r2SCAN meta-GGA run on MoPd2NiGe2 (space group P-4m2), biaxially strained by -2.4% in the (100) plane finished: volume = 15 Å³ per atom
DFT (PBE) run on SrMgO2 (space group R-3m) finished: volume = 14 Å³ per atom
DFT (PBEsol) run on YSc2GaN4 (space group R3m) finished: mean electron mass = 0.32 electron masses
DFT (PBEsol) run on ZrSi3O8 (space group C2/m) finished: energy of formation = -2.9 eV per atom
DFT (PBE) run on copper(II) oxide (CuO) (space group P4_2/mmc), +2% [110] uniaxial strain, lateral dimensions fixed finished: density of states within about 0.2 eV of the Fermi level = 0.562 states/eV per atom, mean Fermi velocity = 2.924 10⁵ m/s, energy relative to the unstrained cell = 2.016 meV/atom, uniaxial stress, positive in tension = 2.865 GPa
PET-OMAD-S (machine-learned potential) run on WTaSi4 (space group Cmmm) finished: energy of formation = -0.5 eV per atom
MACE-MPA-0 (machine-learned potential) run on HgGeSb2 (space group R3m), +0.8% uniaxial strain along [0001] finished: volume = 33 Å³ per atom
DFT-LDA run on ZrSSe, 2D sheet, same cell size and shape as SnSSe (remark: doubtful: the k-points may have missed a band edge, or a crossing of bands) finished: mean electron mass = 1.23 electron masses
GFN1-xTB (tight binding) run on HfSi5N8 (space group I-4), +1.6% uniaxial strain along [001] finished: energy relative to the unstrained cell = 1.225 meV/atom, uniaxial stress, positive in tension = 2.249 GPa
DFT (PBE) run on HgMoNSb (space group P3m1) finished: density of states within about 0.2 eV of the Fermi level = 0.505 states/eV per atom, mean Fermi velocity = 4.507 10⁵ m/s
PBE0 run on InScN2 (space group P3m1) finished: calculated smallest direct gap = 3.127 eV
DFT (PBEsol) run on NbSSe, 2D sheet, +0.5% in-plane biaxial strain finished: density of states within about 0.2 eV of the Fermi level = 0.899 states/eV per atom, energy relative to the unstrained cell = 0.465 meV/atom, mean in-plane stress, positive in tension = 0.691 N/m